Relaxed structures from a DFT study of these cases:
- a 2-atom Nb cluster on bare β-Mo2N(001)
- a single Nb adatom on bare β-Mo2N(001)
- a 3-atom Nb cluster on bare β-Mo2N(001)
- a 4-atom Nb cluster on bare β-Mo2N(001)
- a 5-atom Nb cluster on bare β-Mo2N(001)
- a 6-atom Nb cluster on bare β-Mo2N(001)

They can include metastable forms and reference structures, such as a clean host or a free molecule. Learned potentials proposed many of the starting structures, and made any amorphous part.

A slab (Mo64N32Nb), relaxed in PBEsol with the first 48 atoms held:
97
Lattice="12.0144 0 0 0 12.0144 0 0 0 24.9" pbc="T T F"
Mo 3.004 0 2
Mo 9.011 0 2
Mo 0 3.004 2
Mo 6.007 3.004 2
Mo 3.004 6.007 2
Mo 9.011 6.007 2
Mo 0 9.011 2
Mo 6.007 9.011 2
N 4.505 1.502 2.11
N 10.513 1.502 2.11
N 1.502 4.505 2.11
N 7.509 4.505 2.11
N 4.505 7.509 2.11
N 10.513 7.509 2.11
N 1.502 10.513 2.11
N 7.509 10.513 2.11
Mo 0 0 2.221
Mo 6.007 0 2.221
Mo 3.004 3.004 2.221
Mo 9.011 3.004 2.221
Mo 0 6.007 2.221
Mo 6.007 6.007 2.221
Mo 3.004 9.011 2.221
Mo 9.011 9.011 2.221
Mo 1.502 1.502 3.975
Mo 7.509 1.502 3.975
Mo 4.505 4.505 3.975
Mo 10.513 4.505 3.975
Mo 1.502 7.509 3.975
Mo 7.509 7.509 3.975
Mo 4.505 10.513 3.975
Mo 10.513 10.513 3.975
N 3.004 0 4.085
N 9.011 0 4.085
N 0 3.004 4.085
N 6.007 3.004 4.085
N 3.004 6.007 4.085
N 9.011 6.007 4.085
N 0 9.011 4.085
N 6.007 9.011 4.085
Mo 4.505 1.502 4.196
Mo 10.513 1.502 4.196
Mo 1.502 4.505 4.196
Mo 7.509 4.505 4.196
Mo 4.505 7.509 4.196
Mo 10.513 7.509 4.196
Mo 1.502 10.513 4.196
Mo 7.509 10.513 4.196
N 7.507 7.511 6.05
N 4.507 10.511 6.05
N 1.493 1.51 6.058
N 7.508 1.498 6.056
N 4.506 4.51 6.056
N 10.521 4.497 6.057
N 1.506 7.51 6.056
N 10.509 10.512 6.056
Mo 5.987 -0.001 6.154
Mo 12.001 0.01 6.16
Mo 2.994 3.017 6.16
Mo 9.021 2.99 6.16
Mo 0.014 5.998 6.16
Mo 6.027 6.009 6.154
Mo 3.005 9.03 6.154
Mo 9.01 8.991 6.154
Mo 2.987 0.018 6.259
Mo 9.043 0.032 6.253
Mo 0 3.004 6.276
Mo 6.007 3.003 6.258
Mo 2.973 5.976 6.253
Mo 9.028 5.99 6.258
Mo 0 9.011 6.258
Mo 6.007 9.011 6.285
Mo 1.522 1.482 8.03
Mo 4.5 1.526 7.953
Mo 7.522 1.536 8.03
Mo 10.502 1.492 7.954
Mo 1.512 4.515 7.954
Mo 4.492 4.472 8.03
Mo 7.514 4.481 7.952
Mo 10.493 4.526 8.03
Mo 1.468 7.495 8.03
Mo 4.511 7.516 8.033
Mo 10.536 7.504 7.953
Mo 1.479 10.517 7.953
Mo 7.503 10.505 8.033
Mo 10.548 10.527 8.03
Mo 7.492 7.524 8.075
Mo 4.523 10.498 8.075
N 0.001 0.025 8.327
N 5.998 0.092 8.267
N 2.979 3.004 8.326
N 9.036 3.004 8.326
N 6.016 5.915 8.268
N 0 5.983 8.326
N 2.912 9.02 8.266
N 9.103 9.002 8.266
Nb 6.009 9.012 9.525

A slab (Mo64N32Nb), relaxed in PBEsol with the first 48 atoms held:
97
Lattice="12.0144 0 0 0 12.0144 0 0 0 24.9" pbc="T T F"
Mo 3.004 0 2
Mo 9.011 0 2
Mo 0 3.004 2
Mo 6.007 3.004 2
Mo 3.004 6.007 2
Mo 9.011 6.007 2
Mo 0 9.011 2
Mo 6.007 9.011 2
N 4.505 1.502 2.11
N 10.513 1.502 2.11
N 1.502 4.505 2.11
N 7.509 4.505 2.11
N 4.505 7.509 2.11
N 10.513 7.509 2.11
N 1.502 10.513 2.11
N 7.509 10.513 2.11
Mo 0 0 2.221
Mo 6.007 0 2.221
Mo 3.004 3.004 2.221
Mo 9.011 3.004 2.221
Mo 0 6.007 2.221
Mo 6.007 6.007 2.221
Mo 3.004 9.011 2.221
Mo 9.011 9.011 2.221
Mo 1.502 1.502 3.975
Mo 7.509 1.502 3.975
Mo 4.505 4.505 3.975
Mo 10.513 4.505 3.975
Mo 1.502 7.509 3.975
Mo 7.509 7.509 3.975
Mo 4.505 10.513 3.975
Mo 10.513 10.513 3.975
N 3.004 0 4.085
N 9.011 0 4.085
N 0 3.004 4.085
N 6.007 3.004 4.085
N 3.004 6.007 4.085
N 9.011 6.007 4.085
N 0 9.011 4.085
N 6.007 9.011 4.085
Mo 4.505 1.502 4.196
Mo 10.513 1.502 4.196
Mo 1.502 4.505 4.196
Mo 7.509 4.505 4.196
Mo 4.505 7.509 4.196
Mo 10.513 7.509 4.196
Mo 1.502 10.513 4.196
Mo 7.509 10.513 4.196
N 1.498 1.506 6.051
N 7.513 1.502 6.056
N 4.502 4.505 6.056
N 10.516 4.502 6.051
N 1.501 7.506 6.056
N 7.499 7.519 6.058
N 4.515 10.503 6.058
N 10.513 10.516 6.056
Mo 0.017 0.006 6.154
Mo 2.998 2.987 6.154
Mo 9.017 3.02 6.154
Mo 5.996 6.013 6.159
Mo 11.998 6.002 6.154
Mo 3.01 8.999 6.159
Mo 9.005 9.022 6.159
Mo 6.019 12.008 6.159
Mo 0 3.004 6.293
Mo 6.007 3.004 6.261
Mo 3.031 6.034 6.254
Mo 8.991 6.027 6.261
Mo 0 9.011 6.261
Mo 6.007 9.011 6.277
Mo 3.023 11.995 6.261
Mo 8.983 11.987 6.254
Mo 4.529 1.498 7.949
Mo 7.486 4.509 7.948
Mo 4.496 7.5 7.944
Mo 10.509 7.532 7.948
Mo 1.505 10.489 7.949
Mo 7.518 10.522 7.944
Mo 7.475 1.487 8.029
Mo 10.514 1.503 8.03
Mo 1.501 4.505 8.03
Mo 4.54 4.52 8.029
Mo 1.516 7.543 8.029
Mo 7.531 7.487 8.029
Mo 4.484 10.534 8.029
Mo 10.498 10.478 8.029
Mo 1.496 1.508 8.072
Mo 10.518 4.5 8.072
N 3.097 2.995 8.268
N 8.918 3.013 8.268
N 6.008 6.031 8.327
N 12.006 6.1 8.268
N 3.027 9.012 8.327
N 8.987 9.01 8.327
N 0.009 11.922 8.268
N 6.006 11.991 8.327
Nb 0 3.004 9.5

A slab (Mo64N32Nb, net moment 0.3 μB), relaxed in r2SCAN+rVV10 with the first 48 atoms held:
97
Lattice="12.0144 0 0 0 12.0144 0 0 0 24.9" pbc="T T F"
Mo 3.004 0 2
Mo 9.011 0 2
Mo 0 3.004 2
Mo 6.007 3.004 2
Mo 3.004 6.007 2
Mo 9.011 6.007 2
Mo 0 9.011 2
Mo 6.007 9.011 2
N 4.505 1.502 2.11
N 10.513 1.502 2.11
N 1.502 4.505 2.11
N 7.509 4.505 2.11
N 4.505 7.509 2.11
N 10.513 7.509 2.11
N 1.502 10.513 2.11
N 7.509 10.513 2.11
Mo 0 0 2.221
Mo 6.007 0 2.221
Mo 3.004 3.004 2.221
Mo 9.011 3.004 2.221
Mo 0 6.007 2.221
Mo 6.007 6.007 2.221
Mo 3.004 9.011 2.221
Mo 9.011 9.011 2.221
Mo 1.502 1.502 3.975
Mo 7.509 1.502 3.975
Mo 4.505 4.505 3.975
Mo 10.513 4.505 3.975
Mo 1.502 7.509 3.975
Mo 7.509 7.509 3.975
Mo 4.505 10.513 3.975
Mo 10.513 10.513 3.975
N 3.004 0 4.085
N 9.011 0 4.085
N 0 3.004 4.085
N 6.007 3.004 4.085
N 3.004 6.007 4.085
N 9.011 6.007 4.085
N 0 9.011 4.085
N 6.007 9.011 4.085
Mo 4.505 1.502 4.196
Mo 10.513 1.502 4.196
Mo 1.502 4.505 4.196
Mo 7.509 4.505 4.196
Mo 4.505 7.509 4.196
Mo 10.513 7.509 4.196
Mo 1.502 10.513 4.196
Mo 7.509 10.513 4.196
N 1.5 1.501 6.062
N 7.513 1.502 6.07
N 4.498 4.502 6.07
N 10.512 4.503 6.062
N 1.498 7.501 6.07
N 7.496 7.518 6.075
N 4.514 10.5 6.075
N 10.513 10.516 6.07
Mo 0.023 0.005 6.162
Mo 2.997 2.98 6.162
Mo 9.016 3.026 6.162
Mo 5.992 6.013 6.18
Mo 11.991 6.001 6.162
Mo 3.009 8.996 6.18
Mo 9.007 9.024 6.18
Mo 6.021 12.01 6.18
Mo 6.005 3.002 6.292
Mo 12.013 3.002 6.315
Mo 3.045 6.048 6.282
Mo 8.988 6.027 6.292
Mo 6.006 9.009 6.311
Mo 12.013 9.009 6.292
Mo 3.023 11.992 6.293
Mo 8.967 11.97 6.281
Mo 4.525 1.504 7.971
Mo 7.488 4.503 7.97
Mo 4.494 7.498 7.967
Mo 10.514 7.528 7.971
Mo 1.499 10.491 7.97
Mo 7.519 10.523 7.966
Mo 1.478 1.526 8.105
Mo 7.468 1.477 8.059
Mo 10.528 1.517 8.054
Mo 1.486 4.489 8.053
Mo 4.546 4.53 8.059
Mo 10.536 4.481 8.105
Mo 1.526 7.549 8.059
Mo 7.54 7.478 8.059
Mo 4.474 10.543 8.059
Mo 10.488 10.472 8.058
N 3.095 2.997 8.292
N 8.918 3.009 8.291
N 12.008 6.098 8.292
N 0.006 11.921 8.291
N 6.012 6.034 8.376
N 3.031 9.015 8.376
N 8.983 9.005 8.376
N 6.002 11.987 8.376
Nb 12.011 2.999 9.607

A slab (Mo64N32Nb), relaxed in RPBE with the first 48 atoms held:
97
Lattice="12.0144 0 0 0 12.0144 0 0 0 24.9" pbc="T T F"
Mo 3.004 0 2
Mo 9.011 0 2
Mo 0 3.004 2
Mo 6.007 3.004 2
Mo 3.004 6.007 2
Mo 9.011 6.007 2
Mo 0 9.011 2
Mo 6.007 9.011 2
N 4.505 1.502 2.11
N 10.513 1.502 2.11
N 1.502 4.505 2.11
N 7.509 4.505 2.11
N 4.505 7.509 2.11
N 10.513 7.509 2.11
N 1.502 10.513 2.11
N 7.509 10.513 2.11
Mo 0 0 2.221
Mo 6.007 0 2.221
Mo 3.004 3.004 2.221
Mo 9.011 3.004 2.221
Mo 0 6.007 2.221
Mo 6.007 6.007 2.221
Mo 3.004 9.011 2.221
Mo 9.011 9.011 2.221
Mo 1.502 1.502 3.975
Mo 7.509 1.502 3.975
Mo 4.505 4.505 3.975
Mo 10.513 4.505 3.975
Mo 1.502 7.509 3.975
Mo 7.509 7.509 3.975
Mo 4.505 10.513 3.975
Mo 10.513 10.513 3.975
N 3.004 0 4.085
N 9.011 0 4.085
N 0 3.004 4.085
N 6.007 3.004 4.085
N 3.004 6.007 4.085
N 9.011 6.007 4.085
N 0 9.011 4.085
N 6.007 9.011 4.085
Mo 4.505 1.502 4.196
Mo 10.513 1.502 4.196
Mo 1.502 4.505 4.196
Mo 7.509 4.505 4.196
Mo 4.505 7.509 4.196
Mo 10.513 7.509 4.196
Mo 1.502 10.513 4.196
Mo 7.509 10.513 4.196
N 1.499 1.505 6.118
N 7.513 1.504 6.124
N 4.501 4.503 6.124
N 10.516 4.503 6.118
N 1.499 7.505 6.124
N 7.5 7.518 6.125
N 4.514 10.504 6.125
N 10.515 10.517 6.124
Mo 5.996 6.011 6.247
Mo 3.008 8.999 6.247
Mo 9.007 9.023 6.247
Mo 6.019 12.01 6.247
Mo 0.018 0.01 6.253
Mo 2.994 2.986 6.253
Mo 6.007 3.004 6.346
Mo 9.02 3.021 6.253
Mo 3.03 6.034 6.334
Mo 8.99 6.028 6.348
Mo 11.997 5.998 6.253
Mo 0 9.011 6.346
Mo 3.024 11.994 6.348
Mo 8.984 11.988 6.334
Mo 0 3.003 6.37
Mo 6.007 9.011 6.36
Mo 4.526 1.495 8.069
Mo 7.478 1.484 8.134
Mo 4.537 4.523 8.134
Mo 7.489 4.512 8.069
Mo 1.52 7.54 8.134
Mo 4.496 7.499 8.061
Mo 7.531 7.487 8.134
Mo 10.506 7.529 8.069
Mo 1.508 10.492 8.069
Mo 4.484 10.534 8.134
Mo 7.519 10.522 8.061
Mo 10.495 10.481 8.134
Mo 1.478 1.526 8.192
Mo 10.532 1.522 8.167
Mo 1.482 4.486 8.167
Mo 10.537 4.482 8.191
N 3.097 2.995 8.425
N 8.918 3.012 8.424
N 12.006 6.1 8.425
N 0.009 11.921 8.424
N 6.007 6.033 8.484
N 3.029 9.011 8.484
N 8.985 9.011 8.484
N 6.007 11.989 8.484
Nb 0 3.003 9.748

A slab (Mo64N32Nb2), relaxed in PBEsol with the first 48 atoms held:
98
Lattice="12.0144 0 0 0 12.0144 0 0 0 24.9" pbc="T T F"
Mo 3.004 0 2
Mo 9.011 0 2
Mo 0 3.004 2
Mo 6.007 3.004 2
Mo 3.004 6.007 2
Mo 9.011 6.007 2
Mo 0 9.011 2
Mo 6.007 9.011 2
N 4.505 1.502 2.11
N 10.513 1.502 2.11
N 1.502 4.505 2.11
N 7.509 4.505 2.11
N 4.505 7.509 2.11
N 10.513 7.509 2.11
N 1.502 10.513 2.11
N 7.509 10.513 2.11
Mo 0 0 2.221
Mo 6.007 0 2.221
Mo 3.004 3.004 2.221
Mo 9.011 3.004 2.221
Mo 0 6.007 2.221
Mo 6.007 6.007 2.221
Mo 3.004 9.011 2.221
Mo 9.011 9.011 2.221
Mo 1.502 1.502 3.975
Mo 7.509 1.502 3.975
Mo 4.505 4.505 3.975
Mo 10.513 4.505 3.975
Mo 1.502 7.509 3.975
Mo 7.509 7.509 3.975
Mo 4.505 10.513 3.975
Mo 10.513 10.513 3.975
N 3.004 0 4.085
N 9.011 0 4.085
N 0 3.004 4.085
N 6.007 3.004 4.085
N 3.004 6.007 4.085
N 9.011 6.007 4.085
N 0 9.011 4.085
N 6.007 9.011 4.085
Mo 4.505 1.502 4.196
Mo 10.513 1.502 4.196
Mo 1.502 4.505 4.196
Mo 7.509 4.505 4.196
Mo 4.505 7.509 4.196
Mo 10.513 7.509 4.196
Mo 1.502 10.513 4.196
Mo 7.509 10.513 4.196
N 7.51 1.502 6.045
N 10.514 4.504 6.045
Mo 12.006 0.028 6.123
N 1.503 1.497 6.061
Mo 2.999 2.99 6.146
Mo 8.955 3.077 6.077
N 4.506 4.503 6.055
Mo 5.999 6.014 6.149
N 1.506 7.502 6.058
N 7.511 7.519 6.058
N 4.521 10.499 6.058
N 10.524 10.521 6.073
Mo 11.985 6.009 6.156
Mo 3.033 8.977 6.163
Mo 9.016 9.031 6.173
Mo 6.018 12.005 6.159
Mo 8.966 11.957 6.248
Mo 0.033 3.009 6.27
Mo 6.011 3.006 6.254
Mo 3.035 6.026 6.253
Mo 9 6.026 6.257
Mo 6.014 9.005 6.274
Mo 12.005 8.99 6.263
Mo 3.023 11.984 6.255
Mo 4.506 1.484 7.943
Mo 7.485 4.52 7.949
Mo 1.569 10.434 7.943
Mo 7.484 1.484 8.019
Mo 10.397 1.59 8.042
Mo 1.486 4.48 8.022
Mo 4.54 4.505 8.03
Mo 1.518 7.515 8.032
Mo 4.517 7.481 7.956
Mo 7.533 7.49 8.03
Mo 10.521 7.526 7.965
Mo 4.492 10.52 8.03
Mo 7.527 10.522 7.961
Mo 1.582 1.515 8.107
Mo 10.552 4.449 8.06
Mo 10.457 10.464 8.079
N 8.909 3.057 8.233
N 0.14 11.856 8.184
N 3.101 3.019 8.285
N 6.014 6.02 8.324
N 12.001 6.064 8.278
N 3.067 8.952 8.337
N 6.01 11.996 8.316
N 8.979 8.988 8.356
Nb 0.159 3.013 9.737
Nb 11.486 0.575 9.938

A slab (Mo64N32Nb2), relaxed in PBEsol with the first 48 atoms held:
98
Lattice="12.0144 0 0 0 12.0144 0 0 0 24.9" pbc="T T F"
Mo 3.004 0 2
Mo 9.011 0 2
Mo 0 3.004 2
Mo 6.007 3.004 2
Mo 3.004 6.007 2
Mo 9.011 6.007 2
Mo 0 9.011 2
Mo 6.007 9.011 2
N 4.505 1.502 2.11
N 10.513 1.502 2.11
N 1.502 4.505 2.11
N 7.509 4.505 2.11
N 4.505 7.509 2.11
N 10.513 7.509 2.11
N 1.502 10.513 2.11
N 7.509 10.513 2.11
Mo 0 0 2.221
Mo 6.007 0 2.221
Mo 3.004 3.004 2.221
Mo 9.011 3.004 2.221
Mo 0 6.007 2.221
Mo 6.007 6.007 2.221
Mo 3.004 9.011 2.221
Mo 9.011 9.011 2.221
Mo 1.502 1.502 3.975
Mo 7.509 1.502 3.975
Mo 4.505 4.505 3.975
Mo 10.513 4.505 3.975
Mo 1.502 7.509 3.975
Mo 7.509 7.509 3.975
Mo 4.505 10.513 3.975
Mo 10.513 10.513 3.975
N 3.004 0 4.085
N 9.011 0 4.085
N 0 3.004 4.085
N 6.007 3.004 4.085
N 3.004 6.007 4.085
N 9.011 6.007 4.085
N 0 9.011 4.085
N 6.007 9.011 4.085
Mo 4.505 1.502 4.196
Mo 10.513 1.502 4.196
Mo 1.502 4.505 4.196
Mo 7.509 4.505 4.196
Mo 4.505 7.509 4.196
Mo 10.513 7.509 4.196
Mo 1.502 10.513 4.196
Mo 7.509 10.513 4.196
N 7.511 7.515 6.05
N 1.505 1.507 6.057
N 7.511 1.5 6.064
N 4.505 4.515 6.053
N 10.513 4.501 6.057
Mo 0.003 5.987 6.131
Mo 6.029 5.967 6.124
N 1.502 7.521 6.065
Mo 3.011 9.017 6.074
N 4.513 10.523 6.055
N 10.509 10.525 6.058
Mo 12.006 0.016 6.161
Mo 3.013 3.016 6.156
Mo 9.018 2.992 6.157
Mo 9.006 9.02 6.16
Mo 6.056 9.069 6.24
Mo 6.003 12.008 6.174
Mo 3.029 0.022 6.264
Mo 9.022 0.009 6.277
Mo 6.012 3.002 6.267
Mo 11.992 2.981 6.262
Mo 2.96 5.986 6.267
Mo 8.993 6.001 6.262
Mo 12.011 9.023 6.258
Mo 10.486 7.514 7.933
Mo 1.5 1.473 8.031
Mo 4.513 1.512 7.96
Mo 7.504 1.527 8.037
Mo 10.522 1.509 7.959
Mo 7.526 4.508 7.955
Mo 10.466 4.489 8.031
Mo 1.544 4.551 8.025
Mo 4.52 7.514 7.993
Mo 7.49 7.534 8.022
Mo 1.497 10.505 7.979
Mo 7.522 10.514 7.952
Mo 10.541 10.494 8.03
Mo 4.593 10.579 8.046
Mo 4.447 4.562 8.068
Mo 1.336 7.413 8.098
N 3.034 9.088 8.108
N 11.995 0.013 8.32
N 3.006 2.957 8.28
N 9.009 2.985 8.329
N 6.07 5.981 8.252
N 11.904 5.954 8.29
N 9.009 9.019 8.316
N 6.056 0.037 8.352
Nb 3.102 6.155 9.888
Nb 2.806 8.445 10.026

A slab (Mo64N32Nb2), relaxed in PBEsol with the first 48 atoms held:
98
Lattice="12.0144 0 0 0 12.0144 0 0 0 24.9" pbc="T T F"
Mo 3.004 0 2
Mo 9.011 0 2
Mo 0 3.004 2
Mo 6.007 3.004 2
Mo 3.004 6.007 2
Mo 9.011 6.007 2
Mo 0 9.011 2
Mo 6.007 9.011 2
N 4.505 1.502 2.11
N 10.513 1.502 2.11
N 1.502 4.505 2.11
N 7.509 4.505 2.11
N 4.505 7.509 2.11
N 10.513 7.509 2.11
N 1.502 10.513 2.11
N 7.509 10.513 2.11
Mo 0 0 2.221
Mo 6.007 0 2.221
Mo 3.004 3.004 2.221
Mo 9.011 3.004 2.221
Mo 0 6.007 2.221
Mo 6.007 6.007 2.221
Mo 3.004 9.011 2.221
Mo 9.011 9.011 2.221
Mo 1.502 1.502 3.975
Mo 7.509 1.502 3.975
Mo 4.505 4.505 3.975
Mo 10.513 4.505 3.975
Mo 1.502 7.509 3.975
Mo 7.509 7.509 3.975
Mo 4.505 10.513 3.975
Mo 10.513 10.513 3.975
N 3.004 0 4.085
N 9.011 0 4.085
N 0 3.004 4.085
N 6.007 3.004 4.085
N 3.004 6.007 4.085
N 9.011 6.007 4.085
N 0 9.011 4.085
N 6.007 9.011 4.085
Mo 4.505 1.502 4.196
Mo 10.513 1.502 4.196
Mo 1.502 4.505 4.196
Mo 7.509 4.505 4.196
Mo 4.505 7.509 4.196
Mo 10.513 7.509 4.196
Mo 1.502 10.513 4.196
Mo 7.509 10.513 4.196
N 7.508 1.504 6.044
N 4.507 4.505 6.049
N 4.51 10.511 6.045
Mo 5.937 0.057 6.066
N 1.489 1.501 6.055
Mo 2.994 3.013 6.141
N 10.528 4.488 6.056
Mo 6.021 6.015 6.137
N 1.51 7.507 6.056
N 7.514 7.511 6.063
Mo 8.982 9.015 6.134
N 10.502 10.498 6.075
Mo 9.019 2.995 6.158
Mo 0.035 5.977 6.156
Mo 2.984 5.975 6.248
Mo 3.005 9.041 6.156
Mo 11.994 12.005 6.169
Mo 2.976 0.012 6.26
Mo 9.056 0.036 6.252
Mo 0.004 2.995 6.274
Mo 6.005 3.008 6.253
Mo 9.049 5.989 6.256
Mo 0.022 9.021 6.265
Mo 6.013 8.996 6.282
Mo 4.485 1.531 7.939
Mo 1.53 4.493 7.947
Mo 7.523 4.512 7.938
Mo 10.609 7.427 7.938
Mo 1.517 1.475 8.026
Mo 7.527 1.548 8.016
Mo 10.499 1.478 7.951
Mo 4.501 4.472 8.022
Mo 10.501 4.516 8.025
Mo 1.505 7.496 8.027
Mo 4.531 7.511 8.014
Mo 1.48 10.504 7.961
Mo 7.401 10.664 8.047
Mo 7.514 7.439 8.109
Mo 4.523 10.482 8.055
Mo 10.548 10.581 8.08
N 5.939 0.118 8.23
N 9.197 8.839 8.195
N 2.988 2.997 8.322
N 9.031 3.005 8.317
N 0.071 5.936 8.337
N 5.993 5.907 8.275
N 2.942 9.023 8.284
N 0.021 0.031 8.357
Nb 5.988 8.848 9.672
Nb 8.472 9.587 9.908

A slab (Mo64N32Nb2), relaxed in PBEsol with the first 48 atoms held:
98
Lattice="12.0144 0 0 0 12.0144 0 0 0 24.9" pbc="T T F"
Mo 3.004 0 2
Mo 9.011 0 2
Mo 0 3.004 2
Mo 6.007 3.004 2
Mo 3.004 6.007 2
Mo 9.011 6.007 2
Mo 0 9.011 2
Mo 6.007 9.011 2
N 4.505 1.502 2.11
N 10.513 1.502 2.11
N 1.502 4.505 2.11
N 7.509 4.505 2.11
N 4.505 7.509 2.11
N 10.513 7.509 2.11
N 1.502 10.513 2.11
N 7.509 10.513 2.11
Mo 0 0 2.221
Mo 6.007 0 2.221
Mo 3.004 3.004 2.221
Mo 9.011 3.004 2.221
Mo 0 6.007 2.221
Mo 6.007 6.007 2.221
Mo 3.004 9.011 2.221
Mo 9.011 9.011 2.221
Mo 1.502 1.502 3.975
Mo 7.509 1.502 3.975
Mo 4.505 4.505 3.975
Mo 10.513 4.505 3.975
Mo 1.502 7.509 3.975
Mo 7.509 7.509 3.975
Mo 4.505 10.513 3.975
Mo 10.513 10.513 3.975
N 3.004 0 4.085
N 9.011 0 4.085
N 0 3.004 4.085
N 6.007 3.004 4.085
N 3.004 6.007 4.085
N 9.011 6.007 4.085
N 0 9.011 4.085
N 6.007 9.011 4.085
Mo 4.505 1.502 4.196
Mo 10.513 1.502 4.196
Mo 1.502 4.505 4.196
Mo 7.509 4.505 4.196
Mo 4.505 7.509 4.196
Mo 10.513 7.509 4.196
Mo 1.502 10.513 4.196
Mo 7.509 10.513 4.196
N 7.507 1.503 6.044
N 4.505 4.504 6.05
N 10.514 4.502 6.046
Mo 0.001 0.025 6.142
N 1.5 1.497 6.065
Mo 2.994 2.99 6.141
Mo 8.952 3.077 6.068
Mo 5.998 6.017 6.143
N 1.505 7.5 6.056
N 7.511 7.521 6.055
N 4.523 10.498 6.055
N 10.529 10.523 6.075
Mo 3.036 6.025 6.247
Mo 11.982 6.009 6.158
Mo 3.038 8.973 6.154
Mo 9.021 9.03 6.168
Mo 6.017 12.007 6.158
Mo 0.018 3.001 6.284
Mo 6.004 3.007 6.251
Mo 8.999 6.035 6.259
Mo 6.017 9.007 6.272
Mo 12.006 8.988 6.263
Mo 3.021 11.974 6.255
Mo 8.975 11.968 6.252
Mo 4.498 1.488 7.939
Mo 7.479 4.527 7.94
Mo 4.519 7.48 7.948
Mo 1.589 10.411 7.939
Mo 7.462 1.484 8.016
Mo 10.355 1.615 8.043
Mo 1.502 4.482 8.015
Mo 4.54 4.505 8.022
Mo 1.514 7.503 8.027
Mo 7.536 7.497 8.025
Mo 10.521 7.534 7.961
Mo 4.499 10.523 8.024
Mo 7.533 10.525 7.95
Mo 1.573 1.492 8.111
Mo 10.549 4.492 8.056
Mo 10.45 10.479 8.079
N 8.891 3.075 8.232
N 0.18 11.821 8.207
N 3.102 3.017 8.278
N 6.014 6.024 8.322
N 12.003 6.07 8.288
N 3.078 8.938 8.337
N 6.005 11.995 8.318
N 8.982 8.993 8.357
Nb 0.16 3.017 9.67
Nb 11.43 0.545 9.906

A slab (Mo64N32Nb2), relaxed in PBEsol with the first 48 atoms held:
98
Lattice="12.0144 0 0 0 12.0144 0 0 0 24.9" pbc="T T F"
Mo 3.004 0 2
Mo 9.011 0 2
Mo 0 3.004 2
Mo 6.007 3.004 2
Mo 3.004 6.007 2
Mo 9.011 6.007 2
Mo 0 9.011 2
Mo 6.007 9.011 2
N 4.505 1.502 2.11
N 10.513 1.502 2.11
N 1.502 4.505 2.11
N 7.509 4.505 2.11
N 4.505 7.509 2.11
N 10.513 7.509 2.11
N 1.502 10.513 2.11
N 7.509 10.513 2.11
Mo 0 0 2.221
Mo 6.007 0 2.221
Mo 3.004 3.004 2.221
Mo 9.011 3.004 2.221
Mo 0 6.007 2.221
Mo 6.007 6.007 2.221
Mo 3.004 9.011 2.221
Mo 9.011 9.011 2.221
Mo 1.502 1.502 3.975
Mo 7.509 1.502 3.975
Mo 4.505 4.505 3.975
Mo 10.513 4.505 3.975
Mo 1.502 7.509 3.975
Mo 7.509 7.509 3.975
Mo 4.505 10.513 3.975
Mo 10.513 10.513 3.975
N 3.004 0 4.085
N 9.011 0 4.085
N 0 3.004 4.085
N 6.007 3.004 4.085
N 3.004 6.007 4.085
N 9.011 6.007 4.085
N 0 9.011 4.085
N 6.007 9.011 4.085
Mo 4.505 1.502 4.196
Mo 10.513 1.502 4.196
Mo 1.502 4.505 4.196
Mo 7.509 4.505 4.196
Mo 4.505 7.509 4.196
Mo 10.513 7.509 4.196
Mo 1.502 10.513 4.196
Mo 7.509 10.513 4.196
N 7.486 1.507 6.043
N 10.511 4.499 6.044
N 4.494 10.514 6.046
Mo 0.002 0.006 6.12
Mo 5.95 0.033 6.109
N 1.507 1.505 6.054
N 4.5 4.498 6.053
Mo 0.077 5.954 6.133
N 1.505 7.508 6.073
N 7.496 7.517 6.106
N 10.501 10.523 6.059
Mo 9.028 0.051 6.24
Mo 3.015 2.992 6.155
Mo 8.999 2.993 6.152
Mo 8.917 5.905 6.211
Mo 6.005 6.009 6.163
Mo 3.001 8.994 6.164
Mo 8.997 9.053 6.171
Mo 3.004 0.004 6.271
Mo 6.008 3.01 6.273
Mo 12 2.99 6.259
Mo 3.026 6.02 6.272
Mo 5.973 8.959 6.277
Mo 0.044 9.079 6.256
Mo 10.434 7.457 7.741
Mo 4.504 1.501 7.943
Mo 10.517 1.521 7.944
Mo 1.525 4.477 7.94
Mo 7.49 10.525 7.924
Mo 1.533 1.541 8.028
Mo 7.511 1.49 8.015
Mo 4.502 4.524 8.029
Mo 7.51 4.492 7.95
Mo 10.549 4.475 8.009
Mo 4.514 7.502 7.973
Mo 1.451 10.445 8.01
Mo 4.5 10.538 8.019
Mo 1.406 7.54 8.071
Mo 7.614 7.489 8.145
Mo 10.583 10.586 8.128
N 0.046 0.071 8.244
N 5.978 0.029 8.283
N 3.043 3.006 8.329
N 9.005 3 8.309
N 0.042 5.911 8.287
N 6.039 6.018 8.306
N 3.029 8.997 8.291
N 9.2 7.748 9.435
Nb 11.141 8.712 9.764
Nb 8.746 9.63 9.854
